Q: What does r²SCAN give for the Be–O complex (Be(B)–O(N)) in cubic BN (charge state 0)?
A: The q_Bader(B) averaged over 3 atoms 2.0 Å from the defect center is 2.23 e, the q_Bader(N) averaged over 3 atoms 2.1 Å from the defect center is -2.25 e, the q_Bader(N) averaged over 2 atoms 2.7 Å from the defect center is -2.19 e, the q_Bader(N) averaged over 3 atoms 3.2 Å from the defect center is -2.20 e and the q_Bader(B) averaged over 3 atoms 3.2 Å from the defect center is 2.20 e.